Si(111)(2×2) + 11.7 Br/nm², adsorbed on the bare adatom–rest-atom surface, cell area 1.53 nm² by r²SCAN+rVV10 (remark: a rebuilt layer, which a real surface needn't reach; from a provisional projection; this coverage is unstable against its neighbours, or a lower structure was missed) → average back-bond ICOHP to Si before surface modification (bonds that stay intact, surface Si that receives 1 added Br) -5.14 eV, mean ICOHP of the intact Si–Si back bonds after modification, for surface Si bonded to 1 added Br -5.43 eV